Simulation summary

The N–Al complex (NO–AlY) in cubic Y2O3 (charge 0, spin 1/2, on the Y site with 6 O at a mean 2.28 Å, about C1 symmetry, nucleus: Y with 5 O at 2.23 to 2.34 Å and 1 N at 2.46 Å, 2.46 Å from the atom with the most spin) was studied in DD-PBE0 on HSE06 geometries (remark: the isotropic part lacks core polarization), where its A_iso(⁸⁹Y) equals 6.17 MHz and its A_dip(⁸⁹Y) (A∥ = A_iso + 2A_dip) equals -0.28 MHz. The Y–Al complex (YHf–AlHf) in ordered Hf0.5Zr0.5O2 (space group Pc) (polar orthorhombic phase, Hf and Zr in alternate (001) planes, charge -1, spin 1/2, about C1 symmetry, nucleus: Y with 7 O at 2.14 to 2.56 Å, part of the defect, 2.56 Å from the atom with the most spin) was studied in PBEsol on HSE06 geometries (remark: this charge is never the stable one; the isotropic part lacks core polarization), where its A_iso(⁸⁹Y) equals 0.52 MHz and its A_dip(⁸⁹Y) (A∥ = A_iso + 2A_dip) equals -0.93 MHz. Within DD-PBE0 on HSE06 geometries, the Y–C complex (YAl–CN) in AlN (aluminum nitride) (charge 0, spin 1/2, about C3v symmetry, nucleus: Y with 4 N at 2.16 to 2.98 Å and 1 C at 2.22 Å, part of the defect, 2.22 Å from the atom with the most spin) (remark: the isotropic part lacks core polarization) is found to have an A_iso(⁸⁹Y) of -134 MHz and an A_dip(⁸⁹Y) (A∥ = A_iso + 2A_dip) of -12.5 MHz. Within r2SCAN on HSE06 geometries, the Y–P complex (YHf–PSi) in HfSiO4 (space group I41/amd) (charge -1, spin 1/2, about C1 symmetry, nucleus: Y with 8 O at 2.22 to 2.41 Å, part of the defect, 3.79 Å from the atom with the most spin) (remark: this charge is never the stable one; the isotropic part lacks core polarization) is found to have an A_iso(⁸⁹Y) of -0.99 MHz and an A_dip(⁸⁹Y) (A∥ = A_iso + 2A_dip) of -0.10 MHz.